1. beta-Si₃N₄, Ti on the Si site next to a vacancy on the N sublattice, N sublattice position coordinated by 3 Si atoms, mean separation 1.74 Å, total spin magnetization 0 μB (charge state -1), 1 μB (charge state -2), metastable state of the -1 defect: r²SCAN (remark: such values missed their lab check) full width at half maximum of the emission band at 0 K for electron capture at charge -1 0.52 eV, emission linewidth at 0 K for hole capture by the -2 charge state 0.53 eV
2. cubic InP [F-43m, cubic], Ag on the In site, net spin moment: 1 μB for charge -1, 0 μB for charge -2: DD-r2SCAN (remark: such values missed their lab check) full width at half maximum of the emission band at 0 K for electron capture at charge -1 0.12 eV, emission linewidth at 0 K for hole capture by the -2 charge state 0.11 eV
3. rutile TiO₂, Pt on the Ti site, net spin moment: 2 μB for charge +2, 1 μB for charge +1: DD-r2SCAN (remark: the spin is unsure; depends on the cell's size; such values missed their lab check) full width at half maximum of the emission band at 0 K for electron capture at charge +2 0.50 eV
4. sapphire (Al₂O₃), Ta on the Al site, net spin moment: 2 μB for charge 0, 3 μB for charge -1: DD-r2SCAN (remark: such values missed their lab check) full width at half maximum of the emission band at 0 K for electron capture at charge 0 0.73 eV, emission linewidth at 0 K for hole capture by the -1 charge state 0.75 eV
5. diamond cubic Si, interstitial Ru, net spin moment: 1 μB for charge +1, 2 μB for charge 0: HISS (remark: such values missed their lab check) full width at half maximum of the emission band at 0 K for electron capture at charge +1 0.07 eV, emission linewidth at 0 K for hole capture by the 0 charge state 0.07 eV
6. 4H-SiC, P on the C site next to Sc on the Si site, on the quasi-cubic site of C and the quasi-cubic site of Si, net spin 1 μB at charge +1 and 0 μB at charge 0: r²SCAN (remark: such values missed their lab check) full width at half maximum of the emission band at 0 K for electron capture at charge +1 0.36 eV
7. monoclinic HfO₂ [P2₁/c, monoclinic], Si on the Hf site next to W on the Hf site, total magnetic moment 2 μB for q = 0 and 1 μB for q = -1, metastable configuration at q = -1: HISS (remark: the host also self-traps holes; such values missed their lab check) emission linewidth at 0 K for hole capture by the -1 charge state 0.50 eV
8. alpha-quartz SiO₂ [P3₂21, trigonal], B on the Si site next to interstitial Cu, total magnetic moment 1 μB for q = -1 and 0 μB for q = -2, metastable configuration at q = -1: HSE06 (remark: it has rearranged away from the named sites; one charge is never the lowest (negative U); such values missed their lab check) full width at half maximum of the emission band at 0 K for electron capture at charge -1 0.54 eV, emission linewidth at 0 K for hole capture by the -2 charge state 0.53 eV
9. wurtzite AlN, Ca on the Al site next to a vacancy on the N sublattice, net spin moment: 0 μB for charge 0, 1 μB for charge -1: HSE06 (remark: such values missed their lab check) emission linewidth at 0 K for hole capture by the -1 charge state 0.53 eV
10. ordered Hf₀.₅Zr₀.₅O₂ [Pc, monoclinic], Ta on the Hf site next to interstitial H, total magnetic moment 0 μB for q = 0 and 1 μB for q = -1, metastable configuration at q = -1: r²SCAN (remark: the host also self-traps holes; such values missed their lab check) emission linewidth at 0 K for hole capture by the -1 charge state 0.51 eV
11. monoclinic ZrO2 [P21/c], N on O's site, on the O site with 3 Zr neighbours at a mean 2.09 Å, net spin 1 μB at charge +4 and 0 μB at charge +3, in a metastable form at charge +4: DD-r2SCAN (remark: it has rearranged away from the named sites; one charge is never the lowest (negative U); the spin is unsure; such values missed their lab check) full width at half maximum of the emission band at 0 K for electron capture at charge +4 0.62 eV
12. cubic Y₂O₃ [Ia-3, cubic], Al on the Y site, at the Y site with 6 O neighbors (average distance 2.28 Å), spin moment 1 μB in the +1 charge state and 0 μB in the 0 charge state: DD-r2SCAN (remark: such values missed their lab check) full width at half maximum of the emission band at 0 K for electron capture at charge +1 0.58 eV
13. β-Ga₂O₃, Ti on the Ga site next to a vacancy on the O sublattice, Ga site: 6-fold O coordination, mean distance 2.00 Å, O site: 3-fold Ga coordination, mean distance 1.87 Å, net moment 0 μB (q = +1) and 1 μB (q = 0): DD-r2SCAN (remark: the pair isn't bound at some charges; the host also self-traps holes; such values missed their lab check) emission linewidth at 0 K for hole capture by the 0 charge state 0.54 eV
14. c-BAs, Cr on the B site, net spin moment: 3 μB for charge 0, 4 μB for charge -1: HISS (remark: such values missed their lab check) full width at half maximum of the emission band at 0 K for electron capture at charge 0 0.12 eV, emission linewidth at 0 K for hole capture by the -1 charge state 0.12 eV
15. InGaZnO4 [P2/m], W on In's site next to a vacancy of Ga, with its cations ordered, on the In site with 6 O neighbours at a mean 2.19 Å, net spin 0 μB at charge 0 and 1 μB at charge -1, in a metastable form at charge 0: DD-r2SCAN (remark: the same atoms are lower as another defect; such values missed their lab check) emission linewidth at 0 K for hole capture by the -1 charge state 0.43 eV
16. bixbyite In₂O₃, Ti on the In site next to a vacancy on the In sublattice, on In bonded to 6 O at 2.18 Å on average and In bonded to 6 O at 2.19 Å on average, magnetization 2 μB per cell at charge +2 and 1 μB per cell at charge +1: HISS (remark: the same atoms are lower as another defect; such values missed their lab check) full width at half maximum of the emission band at 0 K for electron capture at charge +2 0.50 eV